At the DFT (r2SCAN) level, the (102) surface of ZnHf2 (space group I4/mmm) shows a specific surface energy of 2.02 J/m².
At the DFT (r2SCAN) level, the (121) surface of ZnGeAsP (space group I2_12_12_1) shows a specific surface energy of 0.86 J/m².